Computed values

Compound & Theory & Remark & Insulator density [g/cm³] & Insulator's optical permittivity \\
\hline
amorphous Y0.6Al0.4O1.5 on GaN & r2SCAN meta-GGA & a learned potential made the glass & 4.29 & 3.35 \\
amorphous TaYO4 on GaN & r2SCAN meta-GGA & a learned potential made the glass & 6.55 & 3.91 \\
GaN/a-Tb2O3 interface & r2SCAN meta-GGA & a learned potential made the glass & 7.70 & 3.81 \\
amorphous Ge0.7Si0.3O2 on GaN & r2SCAN meta-GGA & a learned potential made the glass & 3.10 & 2.36 \\
GaN/a-Al0.5Si0.5O1.5N0.17 interface & r2SCAN meta-GGA & a learned potential made the glass & 2.47 & 2.43 \\
GaN/a-Al0.6Sr0.4O1.3 interface & r2SCAN meta-GGA & a learned potential made the glass & 3.49 & 2.75 \\
GaN/a-Ga0.8Y0.2O1.5 interface & r2SCAN meta-GGA & a learned potential made the glass & 5.03 & 3.45 \\
amorphous Al0.9Tm0.1O1.5 on 4H-SiC & r2SCAN meta-GGA & a learned potential made the glass & 3.65 & 2.75 \\
GaN/a-Al0.9B0.1O0.33N0.78 interface & r2SCAN meta-GGA & a learned potential made the glass & 2.86 & 3.71 \\
GaN/a-Sc0.9Sr0.1O1.24N0.14 interface & r2SCAN meta-GGA & a learned potential made the glass & 3.62 & 4.19 \\
4H-SiC/a-Nb2Ti2O9 interface & r2SCAN meta-GGA & a learned potential made the glass & 3.20 & 3.85 \\
4H-SiC/a-BeZrO3 interface & r2SCAN meta-GGA & a learned potential made the glass & 4.42 & 3.89 \\
GaN/a-Al0.7Zn0.3O0.98N0.25 interface & r2SCAN meta-GGA & a learned potential made the glass & 3.46 & 3.17 \\
GaN/a-Al0.7Ta0.3O1.8 interface & r2SCAN meta-GGA & a learned potential made the glass & 4.62 & 3.04 \\
amorphous Si0.6Nb0.4O1.6N0.4 on GaN & r2SCAN meta-GGA & a learned potential made the glass & 3.06 & 3.27 \\
GaN/a-Al0.5Hf0.5O1.07N0.46 interface & r2SCAN meta-GGA & a learned potential made the glass & 6.77 & 4.16 \\